DFT results

At the RPBE on r2SCAN+rVV10 geometries level, a wurtzite Al0.67Sc0.33N(0001) capacitor with short-circuited Mo(110) electrodes (8 cation planes thick, ordered alloy with zigzag chains of the rarer cation, bcc Mo strained to fit the film, abrupt single-domain model, with W in place of the metal of the electrode's first plane at its top interface, polarized toward the top interface) (remark: not checked against measurements) shows an out-of-plane electric field E_z inside the film (negative if antiparallel to P) of 2.2 MV/cm. At the TASK on r2SCAN+rVV10 geometries level, a wurtzite AlN(0001) capacitor with short-circuited Nb(111) electrodes (thickness 8 cation planes, bcc-Nb strained in plane to the ferroelectric, atomically sharp interfaces, monodomain) (remark: not checked against measurements; an electrode reconstructed) shows an out-of-plane electric field E_z inside the film (negative if antiparallel to P) of 1.6 MV/cm. According to TASK on r2SCAN+rVV10 geometries, a shorted capacitor of polar (Pca21) HfO2 (001) between W(110) electrodes (8 cation planes thick, bcc W strained to fit the film, abrupt single-domain model, polarization counted from cubic fluorite, with 1/2 O added for each outermost cation at its top interface, polarized toward the top interface) (remark: not checked against measurements) has an out-of-plane electric field E_z inside the film (negative if antiparallel to P) of 1.9 MV/cm. According to RPBE on r2SCAN+rVV10 geometries, a wurtzite Al0.86Sc0.14N(0001) capacitor with short-circuited Ta(111) electrodes (8 cation layers, cation-ordered alloy with the minority species in zigzag chains, body-centered cubic Ta strained into lattice match with the film, sharp-interface monodomain model) (remark: not checked against measurements; an electrode reconstructed) has an out-of-plane electric field E_z inside the film (negative if antiparallel to P) of -0.4 MV/cm. According to LDA on r2SCAN+rVV10 geometries, a short-circuited RuO2(100)/Hf0.5Zr0.5O2(001)/RuO2(100) capacitor with a polar Pca2_1 film and O-terminated electrodes (8 cation planes thick, ordered alloy, rutile RuO2 strained to fit the film, abrupt single-domain model, polarization counted from cubic fluorite, with 1/2 N added for each outermost cation at its top interface, polarized toward the top interface) (remark: not checked against measurements; sensitive to spin) has an out-of-plane electric field E_z inside the film (negative if antiparallel to P) of -1.7 MV/cm. At the RPBE on r2SCAN+rVV10 geometries level, a shorted capacitor of polar (Pca21) Hf0.5Zr0.5O2 (001) between Mo(110) electrodes (8 cation planes thick, ordered alloy, bcc Mo strained to fit the film, abrupt single-domain model, polarization counted from cubic fluorite, with Ti in place of all the outermost cations at its top interface, polarized away from the top interface) (remark: not checked against measurements) shows an out-of-plane electric field E_z inside the film (negative if antiparallel to P) of 2.2 MV/cm. At the r2SCAN+rVV10 level, a short-circuited IrO2(100)/Hf0.5Zr0.5O2(001)/IrO2(100) capacitor with a polar Pca2_1 film and O-terminated electrodes (8 cation planes thick, ordered alloy, rutile IrO2 strained to fit the film, abrupt single-domain model, polarization counted from cubic fluorite, with 1/2 O removed for each outermost cation at its top interface, polarized toward the top interface) (remark: not checked against measurements; an electrode reconstructed; the film became distorted at an interface) shows an out-of-plane electric field E_z inside the film (negative if antiparallel to P) of -10.5 MV/cm. At the r2SCAN+rVV10 level, a shorted capacitor of wurtzite AlN (0001) between Ru(0001) electrodes (8 cation planes thick, hcp Ru strained to fit the film, abrupt single-domain model, with 1/3 H added for each outermost cation at its top interface, polarized away from the top interface) (remark: not checked against measurements; sensitive to the k-mesh) shows an out-of-plane electric field E_z inside the film (negative if antiparallel to P) of 0.6 MV/cm. At the r2SCAN+rVV10 level, a shorted capacitor of wurtzite Al0.86B0.14N (0001) between Ta-ended TaN(111) electrodes (8 cation planes thick, ordered alloy with zigzag chains of the rarer cation, rock-salt TaN strained to fit the film, single domain) (remark: not checked against measurements; an interface reacted) shows an out-of-plane electric field E_z inside the film (negative if antiparallel to P) of 0.5 MV/cm. According to TASK on r2SCAN+rVV10 geometries, a wurtzite Al0.67Sc0.33N(0001) capacitor with short-circuited Pt(111) electrodes (8 cation planes thick, ordered alloy with zigzag chains of the rarer cation, fcc Pt strained to fit the film, abrupt single-domain model, with 1 N removed and 1 O added for each outermost cation at its top interface, polarized away from the top interface) (remark: not checked against measurements) has an out-of-plane electric field E_z inside the film (negative if antiparallel to P) of 2.4 MV/cm. At the LDA on r2SCAN+rVV10 geometries level, (001)-oriented polar orthorhombic ZrO2 (space group Pca2_1) between short-circuited (110)-oriented molybdenum electrodes (8 cation planes thick, bcc Mo strained to fit the film, abrupt single-domain model, polarization counted from cubic fluorite, with 1/2 O added and 1/2 H added for each outermost cation at its top interface, polarized away from the top interface) (remark: not checked against measurements) shows an out-of-plane electric field E_z inside the film (negative if antiparallel to P) of 0.7 MV/cm. According to LDA on r2SCAN+rVV10 geometries, a metal-ferroelectric-metal stack of (001)-oriented Pca2_1 Hf0.5Zr0.5O2 and Si-terminated CoSi2(001) at zero bias (8 cation planes thick, ordered alloy, fluorite-type CoSi2 strained to fit the film, abrupt single-domain model, polarization counted from cubic fluorite, with 1/2 O added for each outermost cation at its top interface, polarized toward the top interface) (remark: not checked against measurements; the electrode is strained by up to 5.1%) has an out-of-plane electric field E_z inside the film (negative if antiparallel to P) of -1.9 MV/cm. According to r2SCAN+rVV10, (001)-oriented polar orthorhombic HfO2 (space group Pca2_1) between short-circuited (0001)-oriented zirconium electrodes (8-cation-layer monodomain film, sharp interfaces, hcp Zr electrodes strained to the film lattice, P referenced to cubic fluorite) (remark: not checked against measurements; the electrode is strained by up to 7.1%; an electrode reconstructed) has an out-of-plane electric field E_z inside the film (negative if antiparallel to P) of 1.3 MV/cm. According to PBEsol on r2SCAN+rVV10 geometries, a short-circuited Cr(001)/PbZr0.5Ti0.5O3(001)/Cr(001) capacitor with a tetragonal P4mm film (17 cation planes thick, ending in (Zr,Ti)O2, ordered alloy, bcc Cr strained to fit the film, abrupt single-domain model) (remark: not checked against measurements; carriers spilled into the film in r2SCAN+rVV10, so barriers and fields reflect a pinned band edge, not the interface) has an out-of-plane electric field E_z inside the film (negative if antiparallel to P) of -1.7 MV/cm. At the LDA on r2SCAN+rVV10 geometries level, a short-circuited Pd(001)/PbZr0.5Ti0.5O3(001)/Pd(001) capacitor with a tetragonal P4mm film (thickness 17 cation planes, (Zr,Ti)O2 terminal planes, ordered Zr/Ti alloy, electrode fcc Pd matched to the film lattice, ideal abrupt monodomain model) (remark: not checked against measurements; sensitive to spin) shows an out-of-plane electric field E_z inside the film (negative if antiparallel to P) of -3.2 MV/cm. At the PBEsol on r2SCAN+rVV10 geometries level, (111)-oriented polar orthorhombic Hf0.5Zr0.5O2 (space group Pca2_1) between short-circuited (0001)-oriented ruthenium electrodes (6 cation planes thick, ordered alloy, hcp Ru strained to fit the film, abrupt single-domain model, polarization counted from cubic fluorite, with Zr in place of all the outermost cations at its top interface, polarized toward the top interface) (remark: not checked against measurements) shows an out-of-plane electric field E_z inside the film (negative if antiparallel to P) of 1.7 MV/cm. According to PBEsol on r2SCAN+rVV10 geometries, (001)-oriented polar orthorhombic Hf0.5Zr0.5O2 (space group Pca2_1) between short-circuited (0001)-oriented zirconium electrodes (film thickness 8 cation planes, ordered cation arrangement, misfit strain taken up by hcp Zr, sharp interfaces, no domain walls, P measured from cubic fluorite) (remark: not checked against measurements; the electrode is strained by up to 6.6%; an electrode reconstructed) has an out-of-plane electric field E_z inside the film (negative if antiparallel to P) of 3.3 MV/cm. At the TASK on r2SCAN+rVV10 geometries level, a monoclinic P21/c HfO2 (001) film sandwiched between short-circuited Ir(110) electrodes (thickness 8 cation planes, lattice fixed to that of the polar phase, twofold (a) axis along the long axis of the polar phase, fcc Ir electrodes matched to the film, abrupt single-domain) (remark: not checked against measurements) shows an OOP electric field magnitude in the film of 0.0 MV/cm. According to RPBE on r2SCAN+rVV10 geometries, a shorted capacitor of polar (Pca21) Hf0.5Zr0.5O2 (111) between Pt(111) electrodes (6 cation planes thick, ordered alloy, fcc Pt strained to fit the film, abrupt single-domain model, polarization counted from cubic fluorite, with Al in place of all the outermost cations and 1/2 O removed for each outermost cation at its top interface, polarized toward the top interface) (remark: not checked against measurements; an electrode reconstructed) has an out-of-plane electric field E_z inside the film (negative if antiparallel to P) of 3.1 MV/cm. At the r2SCAN+rVV10 level, a shorted parallel-plate capacitor made of (0001)-oriented WZ Al0.67Sc0.33N and (111)-oriented, titanium-terminated TiN electrodes (8 cation planes thick, ordered alloy with zigzag chains of the rarer cation, rock-salt TiN strained to fit the film, abrupt single-domain model, with 1/3 N removed and 1/3 O added for each outermost cation at its top interface, polarized away from the top interface) (remark: not checked against measurements; the electrode is strained by up to 5.6%) shows an out-of-plane electric field E_z inside the film (negative if antiparallel to P) of 8.0 MV/cm. At the TASK on r2SCAN+rVV10 geometries level, a wurtzite Al0.67Sc0.33N(0001) capacitor with short-circuited Au(001) electrodes (sharp-interface monodomain model, 8 cation planes, ordered supercell with zigzag minority-cation chains, Au (fcc, Fm-3m) strained to the film's in-plane cell) (remark: not checked against measurements) shows an out-of-plane electric field E_z inside the film (negative if antiparallel to P) of -3.9 MV/cm. According to LDA on r2SCAN+rVV10 geometries, a shorted capacitor of wurtzite AlN (0001) between Pt(111) electrodes (8 cation planes thick, fcc Pt strained to fit the film, abrupt single-domain model, with 1/3 N added for each outermost cation at its top interface, polarized away from the top interface) (remark: not checked against measurements; an electrode reconstructed) has an out-of-plane electric field E_z inside the film (negative if antiparallel to P) of 4.8 MV/cm. At the TASK on r2SCAN+rVV10 geometries level, a shorted capacitor of wurtzite Al0.86Sc0.14N (0001) between N-ended WN(0001) electrodes (8 cation planes thick, ordered alloy with zigzag chains of the rarer cation, NiAs-type WN strained to fit the film, abrupt single-domain model) (remark: not checked against measurements; an electrode reconstructed) shows an out-of-plane electric field E_z inside the film (negative if antiparallel to P) of 2.2 MV/cm. According to PBEsol on r2SCAN+rVV10 geometries, a shorted capacitor of wurtzite Al0.75Y0.25N (0001) between Mo(110) electrodes (8 cation planes thick, ordered alloy with zigzag chains of the rarer cation, bcc Mo strained to fit the film, single domain) (remark: not checked against measurements; the electrode is strained by up to 5.1%; an interface reacted) has an out-of-plane electric field E_z inside the film (negative if antiparallel to P) of 3.8 MV/cm. According to LDA on r2SCAN+rVV10 geometries, (001)-oriented polar orthorhombic Hf0.5Zr0.5O2 (space group Pca2_1) between short-circuited (110)-oriented tungsten electrodes (ordered-alloy slab of 8 cation planes, bcc W strained to fit the slab, abrupt single-domain approximation, all terminating cations at the upper interface exchanged for La with 1/2 O taken out there for each, upward polarization with respect to cubic fluorite) (remark: not checked against measurements) has an out-of-plane electric field E_z inside the film (negative if antiparallel to P) of 0.5 MV/cm. According to PBEsol on r2SCAN+rVV10 geometries, a short-circuited TiN(111)/HfO2(001)/TiN(111) capacitor with a polar Pca2_1 film and Ti-terminated electrodes (8 cation planes thick, rock-salt TiN strained to fit the film, abrupt single-domain model, polarization counted from cubic fluorite, with 1/2 O added and 1/2 H added for each outermost cation at its top interface, polarized away from the top interface) (remark: not checked against measurements) has an out-of-plane electric field E_z inside the film (negative if antiparallel to P) of 0.8 MV/cm. At the PBEsol on r2SCAN+rVV10 geometries level, monoclinic P21/c HfO2 (001) sandwiched between Ta-terminated TaN(111) electrodes under short-circuit conditions (8 cation planes thick, clamped to the polar phase's lattice, twofold axis a along the polar phase's long axis, rock-salt TaN strained to fit the film, abrupt single-domain model) (remark: not checked against measurements) shows an OOP electric field magnitude in the film of 0.0 MV/cm. According to r2SCAN+rVV10, a shorted parallel-plate capacitor made of (0001)-oriented WZ Zn0.67Mg0.33O and (111)-oriented, silicon-terminated CoSi2 electrodes (8 cation planes thick, ordered alloy with zigzag chains of the rarer cation, fluorite-type CoSi2 strained to fit the film, single domain) (remark: not checked against measurements; an electrode reconstructed; an interface reacted; a band edge is near the Fermi level in r2SCAN+rVV10, so carriers may spill into the film) has an out-of-plane electric field E_z inside the film (negative if antiparallel to P) of 2.4 MV/cm. According to PBEsol on r2SCAN+rVV10 geometries, a slab of hexagonal wurtzite Al0.67Sc0.33N(0001) in contact on both sides with the (0001) surface of short-circuited ruthenium electrodes (8 cation planes thick, ordered alloy with zigzag chains of the rarer cation, hcp Ru strained to fit the film, abrupt single-domain model, with 1 N added for each outermost cation at its top interface, polarized toward the top interface) (remark: not checked against measurements) has an out-of-plane electric field E_z inside the film (negative if antiparallel to P) of 2.4 MV/cm. According to PBEsol on r2SCAN+rVV10 geometries, a wurtzite Ga0.67Sc0.33N(0001) capacitor with short-circuited Au(111) electrodes (sharp-interface monodomain model, 8 cation planes, ordered supercell with zigzag minority-cation chains, Au (fcc, Fm-3m) strained to the film's in-plane cell) (remark: not checked against measurements) has an out-of-plane electric field E_z inside the film (negative if antiparallel to P) of -2.7 MV/cm. According to PBEsol on r2SCAN+rVV10 geometries, a polar o-phase (Pca21) Hf0.5Zr0.5O2 (111) layer between two grounded Ir (111) contacts (6 cation planes thick, ordered alloy, fcc Ir strained to fit the film, abrupt single-domain model, polarization counted from cubic fluorite, with 1/2 O removed and 1/2 F added for each outermost cation at its top interface, polarized toward the top interface) (remark: not checked against measurements) has an out-of-plane electric field E_z inside the film (negative if antiparallel to P) of -0.2 MV/cm. At the LDA on r2SCAN+rVV10 geometries level, a shorted parallel-plate capacitor made of (0001)-oriented WZ ZnO and (111)-oriented, carbon-terminated TiC electrodes (MFM stack with abrupt interfaces, single-domain FE of 8 cation layers, rock-salt-phase TiC strained to the FE lattice) (remark: not checked against measurements; the electrode is strained by up to 5.7%; an electrode reconstructed; sensitive to the k-mesh; a band edge is near the Fermi level in r2SCAN+rVV10, so carriers may spill into the film) shows an out-of-plane electric field E_z inside the film (negative if antiparallel to P) of 4.4 MV/cm.